Computed values

r2SCAN meta-GGA predicts that Sr2SnSi (space group Amm2) has an imaginary dielectric function ε2 (interband only) at 3 eV of 14 and an imaginary dielectric function ε2 (interband only) at 5 eV of 5.4.
r2SCAN+rVV10 gives BaCuSb (space group P-6m2, hexagonal) an imaginary dielectric function ε2 (interband only) at 0.5 eV of 0.00, an imaginary dielectric function ε2 (interband only) at 0.75 eV of 0.00, an imaginary dielectric function ε2 (interband only) at 1 eV of 0.04, an imaginary dielectric function ε2 (interband only) at 1.25 eV of 0.34, an imaginary dielectric function ε2 (interband only) at 1.5 eV of 3.1 and an imaginary dielectric function ε2 (interband only) at 2 eV of 24.
r2SCAN meta-GGA gives Sr2AuGe (space group P4/mmm, tetragonal) an imaginary dielectric function ε2 (interband only) at 3 eV of 7.1 and an imaginary dielectric function ε2 (interband only) at 5 eV of 4.3.
r2SCAN meta-GGA predicts that C14 Laves phase NbFe2 has an imaginary dielectric function ε2 (interband only) at 0.5 eV of 85, an imaginary dielectric function ε2 (interband only) at 0.75 eV of 59, an imaginary dielectric function ε2 (interband only) at 1 eV of 39, an imaginary dielectric function ε2 (interband only) at 1.25 eV of 39, an imaginary dielectric function ε2 (interband only) at 1.5 eV of 34 and an imaginary dielectric function ε2 (interband only) at 2 eV of 34.
r2SCAN+rVV10 predicts that SrCaIrZn (space group R3m, rhombohedral) has an imaginary dielectric function ε2 (interband only) at 3 eV of 5.5 and an imaginary dielectric function ε2 (interband only) at 5 eV of 2.3.
r2SCAN meta-GGA predicts that LaNiZnN (space group P4/nmm) has an imaginary dielectric function ε2 (interband only) at 0.5 eV of 19, an imaginary dielectric function ε2 (interband only) at 0.75 eV of 12, an imaginary dielectric function ε2 (interband only) at 1 eV of 15, an imaginary dielectric function ε2 (interband only) at 1.25 eV of 18, an imaginary dielectric function ε2 (interband only) at 1.5 eV of 19 and an imaginary dielectric function ε2 (interband only) at 2 eV of 17.
r2SCAN meta-GGA predicts that YSc5Mg6 (space group Immm) has an imaginary dielectric function ε2 (interband only) at 3 eV of 7.6 and an imaginary dielectric function ε2 (interband only) at 5 eV of 6.8.
r2SCAN meta-GGA gives Lu3Ru2Cu (space group P4/mmm, tetragonal) an imaginary dielectric function ε2 (interband only) at 0.5 eV of 55, an imaginary dielectric function ε2 (interband only) at 0.75 eV of 36, an imaginary dielectric function ε2 (interband only) at 1 eV of 25, an imaginary dielectric function ε2 (interband only) at 1.25 eV of 20, an imaginary dielectric function ε2 (interband only) at 1.5 eV of 16 and an imaginary dielectric function ε2 (interband only) at 2 eV of 12.
r2SCAN meta-GGA gives TiGaAl4 (space group Cmc21, orthorhombic) an imaginary dielectric function ε2 (interband only) at 0.5 eV of 103, an imaginary dielectric function ε2 (interband only) at 0.75 eV of 78, an imaginary dielectric function ε2 (interband only) at 1 eV of 76, an imaginary dielectric function ε2 (interband only) at 1.25 eV of 51, an imaginary dielectric function ε2 (interband only) at 1.5 eV of 40 and an imaginary dielectric function ε2 (interband only) at 2 eV of 33.
r2SCAN meta-GGA predicts that V2Os3Si2 (space group R3m) has an imaginary dielectric function ε2 (interband only) at 3 eV of 28 and an imaginary dielectric function ε2 (interband only) at 5 eV of 14.
r2SCAN meta-GGA predicts that SrMg4Ga (space group Cmcm, orthorhombic) has an imaginary dielectric function ε2 (interband only) at 3 eV of 7.8 and an imaginary dielectric function ε2 (interband only) at 5 eV of 2.1.
r2SCAN meta-GGA gives Pt7Ge (space group Fm-3m, cubic) an imaginary dielectric function ε2 (interband only) at 0.5 eV of 139, an imaginary dielectric function ε2 (interband only) at 0.75 eV of 111, an imaginary dielectric function ε2 (interband only) at 1 eV of 90, an imaginary dielectric function ε2 (interband only) at 1.25 eV of 48, an imaginary dielectric function ε2 (interband only) at 1.5 eV of 28 and an imaginary dielectric function ε2 (interband only) at 2 eV of 24.
r2SCAN meta-GGA gives Pd2Pt3Cu (space group C2/c, monoclinic) an imaginary dielectric function ε2 (interband only) at 0.5 eV of 185, an imaginary dielectric function ε2 (interband only) at 0.75 eV of 108, an imaginary dielectric function ε2 (interband only) at 1 eV of 63, an imaginary dielectric function ε2 (interband only) at 1.25 eV of 39, an imaginary dielectric function ε2 (interband only) at 1.5 eV of 29 and an imaginary dielectric function ε2 (interband only) at 2 eV of 19.
r2SCAN meta-GGA predicts that Ca2IrPtZn (space group Imm2, orthorhombic) has an imaginary dielectric function ε2 (interband only) at 0.5 eV of 23, an imaginary dielectric function ε2 (interband only) at 0.75 eV of 26, an imaginary dielectric function ε2 (interband only) at 1 eV of 18, an imaginary dielectric function ε2 (interband only) at 1.25 eV of 15, an imaginary dielectric function ε2 (interband only) at 1.5 eV of 17 and an imaginary dielectric function ε2 (interband only) at 2 eV of 14.
r2SCAN meta-GGA predicts that Hf2Zr3TaN6 (space group C2/m, monoclinic) has an imaginary dielectric function ε2 (interband only) at 3 eV of 1.5 and an imaginary dielectric function ε2 (interband only) at 5 eV of 3.1.
r2SCAN+rVV10 gives Ra3Nb2S7 (space group I4/mmm, tetragonal) an imaginary dielectric function ε2 (interband only) at 3 eV of 9.6 and an imaginary dielectric function ε2 (interband only) at 5 eV of 4.3.